Simulation summary

| compound | system | method | remark | distance of the molecule's oxygen atom from the attacked silicon atom [Å] |
|---|---|---|---|---|
| Si30C10O55H30 model of organosilicate glass (SiCOH) with a methyl-to-silicon ratio of 1:3 | reaction Si-CH3 + CH3OH → Si-OCH3 + CH4 of one molecule with one Si-CH3 bond, at one 1.83 Å bond picked for a low product, with the attacked Si bonded to 3 O and 1 C, and the leaving C to 3 H and 1 Si at angles of 110°, 111° and 112° to the bond, in the product | r2SCAN+rVV10 | the glass is a bond-switching model | 1.61 |
| SiO2 glass with six Si atoms per OH group (represented by Si36O75H6) | reaction Si-OH + CH3OH → Si-OCH3 + H2O of one molecule with one Si-OH bond, at one 1.61 Å bond picked for a low transition state, with the attacked Si bonded to 4 O, and the leaving O to 1 H and 1 Si at an angle of 120° to the bond, in the product | r2SCAN+rVV10 | the glass is a bond-switching model | 1.61 |